{"formula": "Pd2BaGeAs", "sg": "I4/mmm", "xc": "PET-OMAD-S (machine-learned potential)", "second-order elastic constant C44 [GPa]": 44.70, "Poisson's ratio (Voigt–Reuss–Hill average)": 0.326, "longitudinal sound velocity vl (polycrystalline) [km/s]": 4.068, "aggregate shear-wave velocity VS [km/s]": 2.067, "Debye temperature ΘD from the average sound velocity [K]": 252.5}
{"formula": "NiCuLaGe2", "sg": "P4/nmm", "xc": "MACE-MPA-0 (machine-learned potential)", "second-order elastic constant C44 [GPa]": 56.91, "Poisson's ratio (Voigt–Reuss–Hill average)": 0.280, "longitudinal sound velocity vl (polycrystalline) [km/s]": 4.516, "aggregate shear-wave velocity VS [km/s]": 2.498, "Debye temperature ΘD from the average sound velocity [K]": 316.6}
{"formula": "Co2Ga3", "sg": "P-3m1", "xc": "MACE-MPA-0 (machine-learned potential)", "second-order elastic constant C44 [GPa]": 55.26, "Poisson's ratio (Voigt–Reuss–Hill average)": 0.289}
{"formula": "AgPd2V", "sg": "P4/mmm", "xc": "MACE-MPA-0 (machine-learned potential)", "second-order elastic constant C44 [GPa]": 55.00, "Poisson's ratio (Voigt–Reuss–Hill average)": 0.337, "longitudinal sound velocity vl (polycrystalline) [km/s]": 4.377, "aggregate shear-wave velocity VS [km/s]": 2.171, "Debye temperature ΘD from the average sound velocity [K]": 290.6}
{"formula": "chalcopyrite-type BeSiP2", "xc": "DFT-r2SCAN", "second-order elastic constant C44 [GPa]": 92.52, "Poisson's ratio (Voigt–Reuss–Hill average)": 0.195, "longitudinal sound velocity vl (polycrystalline) [km/s]": 9.046, "aggregate shear-wave velocity VS [km/s]": 5.569, "Debye temperature ΘD from the average sound velocity [K]": 715.9}
{"formula": "MoSi7C8", "sg": "P3m1", "xc": "PET-OMAD-S (machine-learned potential)", "second-order elastic constant C44 [GPa]": 101.4, "Poisson's ratio (Voigt–Reuss–Hill average)": 0.239}
{"formula": "K3H2Cl", "sg": "P-3m1", "xc": "HISS", "second-order elastic constant C44 [GPa]": 11.98, "Poisson's ratio (Voigt–Reuss–Hill average)": 0.226, "longitudinal sound velocity vl (polycrystalline) [km/s]": 4.148, "aggregate shear-wave velocity VS [km/s]": 2.469, "Debye temperature ΘD from the average sound velocity [K]": 275.8}
{"formula": "KTlTe2", "sg": "I4/mcm", "xc": "DFT-PBEsol", "second-order elastic constant C44 [GPa]": 5.48, "Poisson's ratio (Voigt–Reuss–Hill average)": 0.297, "longitudinal sound velocity vl (polycrystalline) [km/s]": 2.215, "aggregate shear-wave velocity VS [km/s]": 1.191, "Debye temperature ΘD from the average sound velocity [K]": 122.7}